monoclinic HfO2 (P21/c), Mg on Hf's site, net spin 1 μB at charge +1 and 0 μB at charge 0 by r²SCAN (remark: the same atoms are lower as another defect; the host also self-traps holes; such energies were too low in their lab check) => vertical optical transition energy for hole ionization at q = +1 1.28 eV